Calculated properties

compound  case  theory  remark  nuclear quadrupole coupling constant C_Q of ¹⁷O [MHz]  η (EFG)
underdense amorphous InGaZnO$_4$ of density 5.24 g/cm³  O atom (bonded to 2 In and 1 Ga; 2.79 Å from the defect) at an O vacancy (charge 0; the missing O was bonded to 2 Ga and 1 Zn; nearest metals Ga at 1.4 Å, Ga at 1.6 Å, Zn at 2.2 Å, Ga at 3.3 Å and In at 3.3 Å)  r2SCAN  such values missed their lab check; a learned potential made the glass  5.40  0.33